Within LDA, a nanosheet of ordered InSe0.5S0.5 in P63mc (2 layers) (remark: doubtful) is found to have an E_vac − E_VBM of 6.2 eV.